First-principles data

Experiment gives HgS (F-43m) a C11 of 81.3 GPa (cubic), a C12 of 62.2 GPa (cubic) and a C44 of 26.4 GPa (β, 300 K). With PET-OMAD-S (machine-learned potential), we obtain for zinc-blende HgS a Voigt–Reuss–Hill shear modulus of 14.14 GPa, a Hill-averaged Young's modulus of 39.26 GPa, an elastic constant C11 of 67.61 GPa, an elastic constant C12 of 53.82 GPa, an elastic constant C44 of 22.79 GPa and a VRH Poisson's ratio of 0.388.